DFT results

r2SCAN predicts that VMnCo2 (Fm-3m) has a 3d-projected local density of states at the Fermi level per eV per vanadium atom of 1.38, a 3d-projected local density of states at the Fermi level per eV per manganese atom of 0.25 and a 3d-projected local density of states at the Fermi level per eV per cobalt atom of 0.23.